Crystal & Symmetry & System & Theory & Result & observed \\
\hline
Mn3Pt & Pm-3n & - & PBEsol+SOC & density of states within about 0.2 eV of the Fermi energy 1.758 states/eV per atom; max. atomic spin moment m$_s$ 3.141 μB; maximum absolute local orbital moment 0.040 μB & Mn3Pt (phase not stated): ordered moment = 3 μB (for Mn, triangular structure, neutron diffraction) \\
monoclinic Mn$_3$FeB$_3$C & Pm, No. 6 & (001) plane strained biaxially by +2.4% & DFT-r2SCAN & density of states within about 0.2 eV of the Fermi energy 0.426 states/eV per atom; spin polarisation near the Fermi level -3.12 %; max. atomic spin moment m$_s$ 2.523 μB & - \\
cubic Pd-Mn-Ga compound Pd$_2$MnGa & Fm$\bar{3}$m, No. 225 & - & DFT-PBEsol & density of states within about 0.2 eV of the Fermi energy 0.487 states/eV per atom; ⟨v$_F$⟩ 6.281 10⁵ m/s; spin polarisation near the Fermi level -19.79 %; max. atomic spin moment m$_s$ 3.634 μB & - \\
Sc2PtPdGa2 & P-6m2 & on the lattice of Ti2PtPdGa2 & DFT-r2SCAN & density of states within about 0.2 eV of the Fermi energy 0.421 states/eV per atom & - \\